Q: What does HSE06 give for a complex of a nitrogen atom occupying an oxygen lattice site and a nitrogen atom occupying an oxygen lattice site in wurtzite ZnO (P63mc) (charge -1, spin 1/2, about Cs symmetry, nucleus: Zn with 1 N at 1.93 Å and 3 O at 2.00 to 2.02 Å, 1.93 Å from the atom with the most spin) (remark: the isotropic part lacks core polarization)?
A: The ⁶⁷Zn isotropic hyperfine interaction A_iso is -16.6 MHz and the ⁶⁷Zn dipolar hyperfine coupling T (A∥ = a_iso + 2T) is 1.19 MHz.

Task: estimate the r2SCAN on HSE06 geometries result for an oxygen–zinc divacancy in ZnGaInO4 (P2/m) (Ga and Zn ordered in rows, charge +1, spin 1/2, on the O site with 2 Ga and 2 Zn at a mean 1.99 Å, about C1 symmetry, nucleus: Zn with 4 O at 1.96 to 2.03 Å, 4.41 Å from the atom with the most spin) (remark: the isotropic part lacks core polarization).
Answer: ⁶⁷Zn isotropic hyperfine interaction A_iso -5.00 MHz and ⁶⁷Zn dipolar hyperfine coupling T (A∥ = a_iso + 2T) 0.86 MHz